Computed values

Q: What does HSE06 ΔSCF on r2SCAN+rVV10 geometries give for a Ru atom (bonded to 4 O, and to As of the surface) of intact adsorbed RuO4 on pristine In0.5Ga0.5As (110) facet (adsorbed at a surface density of 0.69 × 10¹⁴ per cm²) (remark: not checked against measurements; the alloy is an ordered stand-in; a bond of the surface opens; less sure, as electrons probably drifted into a level that the hole pulls down; less sure for a transition metal in a compound)?
A: The Ru 3d5/2 chemical shift referenced to the ruthenium atom bonded to 4 O in the free RuO4 molecule is -7.28 eV.

Task: estimate the PBEsol ΔSCF on r2SCAN+rVV10 geometries result for a Ru atom (in HORu; bonded to O, and to 2 O of the surface) of the adsorbed product of the step O-Ru(EtCp)* + H2O + H2O → O-Ru(OH)* + EtCpH + H2O (earlier: Ru(EtCp)(dmpd) binds at O-H and loses dmpd as Hdmpd; dmpd = 2,4-dimethylpentadienyl) on α-cristobalite SiO2(101) with 4.9 single silanols per nm² (coverage 0.61 per nm²) (remark: not checked against measurements; the product may have lower forms; less sure, as electrons probably drifted into a level that the hole pulls down; about the mean of a spin-split line; functionals disagree widely; less sure for a transition metal in a compound).
Answer: core-level Ru 3d5/2 binding-energy shift (relative to Ru bonded to 10 C in gaseous Ru(EtCp)(dmpd)) 2.84 eV

Q: What does PBEsol ΔSCF on r2SCAN+rVV10 geometries give for a Ru atom (bonded to 10 C) of intact adsorbed Ru(EtCp)2 on bare Cu2O(111) (coverage 0.81 per nm²) (remark: not checked against measurements; another termination may be more stable; the surface is metastable, as it has a lower form; less sure, as electrons probably drifted into a level that the hole pulls down; less sure for a transition metal in a compound)?
A: The core-level Ru 3d5/2 binding-energy shift (relative to Ru bonded to 10 C in gaseous Ru(EtCp)2) is 0.05 eV.

Task: estimate the r2SCAN ΔSCF on r2SCAN+rVV10 geometries result for a Ru atom (bonded to 4 O) of intact adsorbed RuO4 on chlorinated rutile TiO2(110), with 2.6 terminal Cl and 2.6 bridging Cl per nm² (adsorbed at a surface density of 0.87 × 10¹⁴ per cm²) (remark: not checked against measurements; less sure, as electrons probably drifted into a level that the hole pulls down; less sure for a transition metal in a compound).
Answer: Ru 3d5/2 chemical shift referenced to the ruthenium atom bonded to 4 O in the free RuO4 molecule -2.16 eV and Ru 3d5/2 core-level shift minus its initial-state part, relative to Ru bonded to 4 O in gas-phase RuO4 -3.28 eV